| crystal | case | functional | remark | result |
|---|---|---|---|---|
| N dangling bond bonded to three Ga, close to the interface of SiO2 on polar GaN faces | 0.8 Å into the GaN from interface 2, the N face, (000-1), of GaN against SiO2, total charge 0, reaction: N-H → bare N + H on a nearby anion | HSE06 hybrid DFT | one path at one site in one model; not checked against measurements | forward activation energy 1.40 eV; energy of the transition state relative to the final state 0.15 eV; ΔE<sub>rxn</sub> 1.26 eV |
| near-interface Si dangling bond with two Si and one Ge back-bonds at SiO<sub>2</sub> on Si-strained Si<sub>0.5</sub>Ge<sub>0.5</sub>(001) | 0.8 Å into the Si0.5Ge0.5 from interface 2, total charge 0, reaction: Si• + H2O → Si-OH + H | r2SCAN meta-GGA | one path at one site in one model; the released atom ends up bonded, not free; not checked against measurements | forward activation energy 1.04 eV; energy of the transition state relative to the final state 1.65 eV; ΔE<sub>rxn</sub> -0.60 eV |
| C dangling bond with three Si back bonds near the interface of SiO<sub>2</sub> on 4H-SiC{0001} polar faces | 0.8 Å into the 4H-SiC from interface 2, the C face, (000-1), of 4H-SiC against SiO2, total charge 0, reaction: C• + H2O → C-OH + H | HISS | one path at one site in one model; not checked against measurements | forward activation energy 2.69 eV; energy of the transition state relative to the final state 1.04 eV; ΔE<sub>rxn</sub> 1.65 eV |
| Si(110)/SiO<sub>2</sub> interface | Si dangling bond (backed by three Si, a centre of the Pb family) near the interface, 0.9 Å into the Si from interface 1, total charge 0, reaction: Si• + HCl → Si-Cl + H | HISS | one path at one site in one model; the released atom ends up bonded, not free; not checked against measurements | forward activation energy 0.31 eV; energy of the transition state relative to the final state 1.30 eV; ΔE<sub>rxn</sub> -1.00 eV |
| regular Al-O bond near the interface of Al2O3 on GaN(0001) | 1.6 Å into the amorphous Al2O3 from interface 1, the Ga face, (0001), of GaN against Al2O3, total charge 0, reaction: Al-O + H2O → Al-OH + H-O | r2SCAN+rVV10 | one path at one site in one model; the bonds that change differ from those named; a higher saddle may be missing; more than one step, with one saddle converged; not checked against measurements | forward activation energy 1.10 eV; energy of the transition state relative to the final state 0.58 eV |
| a regular In-O bond near the interface of amorphous SiO2 on amorphous InGaZnO4 (model 2) | 0.4 Å into the amorphous SiO2 from interface 1, total charge 0, reaction: In-O + HF → In-F + H-O | HISS | one path at one site in one model; the bonds that change differ from those named; not checked against measurements | forward activation energy 1.53 eV; energy of the transition state relative to the final state 0.11 eV; ΔE<sub>rxn</sub> 1.42 eV |
| an O vacancy near the interface of amorphous Al2O3 on amorphous InGaZn4O7 | 2.6 Å into the amorphous InGaZn4O7 from interface 2, total charge +2, reaction: H in the O vacancy + H on a nearby anion → the vacancy + H2 | HSE06 hybrid DFT | one path at one site in one model; the reactants have a lower arrangement; not checked against measurements | forward activation energy 0.46 eV; ΔE<sub>rxn</sub> 0.02 eV |
| unsaturated Ga bond with As_2O back-bonds near the interface of Al<sub>2</sub>O<sub>3</sub> on cation-terminated In<sub>0.5</sub>Ga<sub>0.5</sub>As(001) | 0.5 Å into the In0.5Ga0.5As from interface 2, the lower cation-terminated (001) face of In0.5Ga0.5As against Al2O3, total charge 0, reaction: Ga-H → bare Ga + H in a nearby bond | r2SCAN meta-GGA | one path at one site in one model; the bonds that change differ from those named; not checked against measurements | forward activation energy 1.07 eV |
| Si dangling bond back-bonded to three N atoms near the interface of Si<sub>3</sub>N<sub>4</sub> on the polar faces of Al<sub>0.25</sub>Ga<sub>0.75</sub>N | 1.0 Å into the amorphous Si3N4 from interface 2, the N face, (000-1), of Al0.25Ga0.75N against Si3N4, total charge 0, reaction: Si• + H2 → Si-H + H | r2SCAN+rVV10 | one path at one site in one model; not checked against measurements | forward activation energy 0.57 eV |
| Ga dangling bond (two As and one O neighbours) near the interface of Al<sub>2</sub>O<sub>3</sub> on Ga-terminated GaAs(001) | 0.5 Å into the GaAs from interface 2, the lower cation-terminated (001) face of GaAs against Al2O3, total charge +1, reaction: Ga-H + H in a bond of the channel → bare Ga + H2 | r2SCAN meta-GGA | one path at one site in one model; the bonds that change differ from those named; the reactants have a lower arrangement; not checked against measurements | forward activation energy 0.70 eV; ΔE<sub>rxn</sub> -0.40 eV |
| a Si dangling bond (backed by two N and one O) near the interface of SiO2 on Si3N4 | 0.7 Å into the amorphous Si3N4 from interface 2, total charge 0, reaction: Si-H → bare Si + H on a nearby anion | HSE06 hybrid DFT | one path at one site in one model; more than one step, with one saddle converged; not checked against measurements | forward activation energy 2.46 eV; energy of the transition state relative to the final state 1.81 eV |
| an N dangling bond (backed by two Si) near the interface of Si3N4 on the polar faces of GaN | 2.4 Å into the amorphous Si3N4 from interface 2, the N face, (000-1), of GaN against Si3N4, total charge 0, reaction: N-H + H′2 → N-H′ + HH′ | HISS | one path at one site in one model; an end point may not be fully relaxed; more than one step, with one saddle converged; the path dips below its start; not checked against measurements | forward activation energy 1.22 eV |
| oxygen monovacancy in the near-interface region of HfO<sub>2</sub>/SiO<sub>2</sub> on (001) Si<sub>0.75</sub>Ge<sub>0.25</sub> under Si-matched in-plane strain | 2.6 Å into the amorphous SiO2 from interface 1, the upper (001) face of Si0.75Ge0.25 against SiO2, total charge 0, reaction: among the atoms of Si-Si + H2, a step that breaks H-H and forms Hf-O, Si-H and Si-H | RPBE | one path at one site in one model; a more direct path may be much lower; the reactants have a lower arrangement; not checked against measurements | forward activation energy 1.43 eV |
| SiO<sub>2</sub> on Si<sub>0.75</sub>Ge<sub>0.25</sub>(001) strained to the silicon lattice | Si dangling bond (backed by two Si and one Ge, a centre of the Pb family) near the interface, 0.9 Å into the Si0.75Ge0.25 from interface 1, total charge 0, reaction: Si-H → bare Si + H on a nearby anion | HISS | one path at one site in one model; the same calculation in HSE06 missed its lab check | forward activation energy 2.28 eV; energy of the transition state relative to the final state 0.13 eV; ΔE<sub>rxn</sub> 2.15 eV |
| Si4O5N2 on Si(001) | Si dangling bond (backed by three Si, a model of the Pb1 centre) near the interface, 1.0 Å into the Si from interface 2, total charge 0, reaction: Si-H + H2O → Si-OH + H2 | HSE06 hybrid DFT | one path at one site in one model; the bonds that change differ from those named; not checked against measurements | forward activation energy 1.95 eV |
| an O vacancy near the interface of HfO2/SiO2 on Si(001) | 0.1 Å into the amorphous HfO2 from interface 2, the first interface of SiO2 with HfO2, total charge +1, reaction: H in the O vacancy → the vacancy + H on a nearby anion | HSE06 hybrid DFT | one path at one site in one model; not checked against measurements | forward activation energy 1.86 eV |
| oxygen atom at a regular site near the amorphous HfO<sub>2</sub>/amorphous InGaZnO<sub>4</sub> interface | 0.7 Å into the amorphous InGaZnO4 from interface 1, total charge +1, reaction: O-H → H on another O, sought towards the channel's middle | r2SCAN meta-GGA | one path at one site in one model; not checked against measurements | forward activation energy 0.65 eV; energy of the transition state relative to the final state 0.71 eV; ΔE<sub>rxn</sub> -0.05 eV |
| normal In-O bond near the interface of amorphous Al<sub>2</sub>O<sub>3</sub> on bixbyite In<sub>2</sub>O<sub>3</sub>(001) | 0.6 Å into the bixbyite In2O3 from interface 2, total charge 0, reaction: In-O + H2O → In-OH + H-O | HSE06 hybrid DFT | one path at one site in one model; the reactants have a lower arrangement; not checked against measurements | forward activation energy 0.67 eV; ΔE<sub>rxn</sub> 0.40 eV |
| oxygen atom at a regular site near the amorphous HfO<sub>2</sub>/amorphous InGa<sub>3</sub>Zn<sub>2</sub>O<sub>8</sub> interface | 6.3 Å into the amorphous InGa3Zn2O8 from interface 1, total charge +1, reaction: O-H → H on another O, sought towards the channel's middle | HISS | one path at one site in one model; not checked against measurements | forward activation energy 0.10 eV; energy of the transition state relative to the final state 0.08 eV; ΔE<sub>rxn</sub> 0.02 eV |
| V_O near the a-Al<sub>2</sub>O<sub>3</sub>/a-In<sub>3</sub>GaZn<sub>2</sub>O<sub>8</sub> interface | 0.4 Å into the amorphous In3GaZn2O8 from interface 1, total charge +1, reaction: H in the O vacancy → the vacancy + H on a nearby anion | HISS | one path at one site in one model; not checked against measurements | forward activation energy 1.91 eV; energy of the transition state relative to the final state 1.79 eV; ΔE<sub>rxn</sub> 0.11 eV |
| O vacancy near the interface of monoclinic HfO<sub>2</sub> with its (001) face on amorphous SiO<sub>2</sub> | 2.5 Å into the monoclinic HfO2 from interface 1, total charge 0, reaction: among the atoms of the O vacancy + H2, a step that breaks Hf-H and forms Hf-H and Hf-H | r2SCAN+rVV10 | one path at one site in one model; a more direct path may be much lower; the start was held apart, and is no minimum; a doubtful saddle; no saddle lies above both ends; not checked against measurements | forward activation energy 0.00 eV |
| a regular O atom near the interface of amorphous Al2O3 on amorphous InGa3Zn2O8 | 1.9 Å into the amorphous Al2O3 from interface 1, total charge +1, reaction: O-H → H on another O, sought towards the channel's middle | HSE06 hybrid DFT | one path at one site in one model; may include a change elsewhere in the stack; not checked against measurements | forward activation energy 1.02 eV; energy of the transition state relative to the final state 0.65 eV; ΔE<sub>rxn</sub> 0.37 eV |
| a regular O atom near the interface of amorphous Al2O3 on amorphous InGaZnO4 | 3.8 Å into the amorphous InGaZnO4 from interface 1, total charge +1, reaction: O-H → H on another O, sought towards the channel's middle | r2SCAN meta-GGA | one path at one site in one model; the reactants have a lower arrangement; not checked against measurements | forward activation energy 0.45 eV; ΔE<sub>rxn</sub> -0.77 eV |
| V_O near the a-HfO<sub>2</sub>/a-In<sub>2</sub>O<sub>3</sub> interface | 0.3 Å into the amorphous In2O3 from interface 2, total charge +1, reaction: H in the O vacancy → the vacancy + H on a nearby anion | HSE06 hybrid DFT | one path at one site in one model; not checked against measurements | forward activation energy 1.42 eV |
| Ge dangling bond with mixed back-bonding (two Si, one Ge) near SiO<sub>2</sub>-covered relaxed Si<sub>0.25</sub>Ge<sub>0.75</sub>(001) | 0.9 Å into the Si0.25Ge0.75 from interface 1, total charge 0, reaction: Ge• + H2 → Ge-H + H | r2SCAN+rVV10 | one path at one site in one model; the released atom ends up bonded, not free; the same calculation in HSE06 missed its lab check | forward activation energy 0.66 eV |
| As dangling bond with three Ga back bonds close to the interface of HfO<sub>2</sub> on (110) GaAs | 1.2 Å into the GaAs from interface 2, the lower (110) face of GaAs against HfO2, total charge 0, reaction: As• + H2 → As-H + H | r2SCAN+rVV10 | one path at one site in one model; the released atom ends up bonded, not free; not checked against measurements | forward activation energy 0.75 eV; energy of the transition state relative to the final state 0.77 eV; ΔE<sub>rxn</sub> -0.02 eV |
| a Ge dangling bond (backed by three Ge) near the interface of HfO2 on Ge(001) | 0.7 Å into the Ge from interface 2, the lower (001) face of Ge against HfO2, total charge +1, reaction: Ge-H + H in a bond of the channel → bare Ge + H2 | r2SCAN meta-GGA | one path at one site in one model; an end point may not be fully relaxed; may include a change elsewhere in the stack; more than one step, with one saddle converged; the reactants have a lower arrangement; not checked against measurements | forward activation energy 0.91 eV |
| an O vacancy near the interface of amorphous HfO2 on amorphous In3GaZn2O8 | 2.0 Å into the amorphous In3GaZn2O8 from interface 2, total charge +2, reaction: H in the O vacancy + H on a nearby anion → the vacancy + H2 | r2SCAN meta-GGA | one path at one site in one model; not checked against measurements | forward activation energy 1.30 eV; energy of the transition state relative to the final state 0.10 eV; ΔE<sub>rxn</sub> 1.20 eV |
| a regular In-O bond near the interface of amorphous HfO2 on amorphous InGaZn4O7 | 0.7 Å into the amorphous InGaZn4O7 from interface 2, total charge 0, reaction: In-O + H2 → In-H + H-O | RPBE | one path at one site in one model; not checked against measurements | forward activation energy 1.42 eV; energy of the transition state relative to the final state 1.11 eV; ΔE<sub>rxn</sub> 0.31 eV |
| V_O near the a-La<sub>2</sub>O<sub>3</sub>/a-SiO<sub>2</sub> interface | 0.5 Å into the amorphous La2O3 from interface 1, total charge +1, reaction: H in the O vacancy → the vacancy + H on a nearby anion | HSE06 hybrid DFT | one path at one site in one model; may include a change elsewhere in the stack; not checked against measurements | forward activation energy 1.26 eV; energy of the transition state relative to the final state 0.89 eV; ΔE<sub>rxn</sub> 0.37 eV |
| V_O near the a-Al<sub>2</sub>O<sub>3</sub>/a-SiO<sub>2</sub> interface | 1.2 Å into the amorphous Al2O3 from interface 1, total charge +1, reaction: H in the O vacancy → the vacancy + H on a nearby anion | HISS | one path at one site in one model; an end point may not be fully relaxed; not checked against measurements | forward activation energy 2.59 eV; energy of the transition state relative to the final state 0.91 eV; ΔE<sub>rxn</sub> 1.68 eV |